According to PBEsol, the yttrium hafnium zirconium nitride Y4HfZrN6 in C2/m ((001) biaxial strain, ε = -2.4%) has an atomic volume of 12.8 Å³/atom.

At the PBEsol level, intermetallic LaPtCuGa in R3m shows an elastic stiffness constant C13 of 62.04 GPa, an elastic stiffness constant C33 of 119.0 GPa, an elastic stiffness constant C44 of 19.41 GPa, a polarization-averaged intraband plasma energy of 4.892 eV, a free-carrier plasma energy in the ab plane of 5.512 eV and an unscreened plasma frequency along c of 3.323 eV.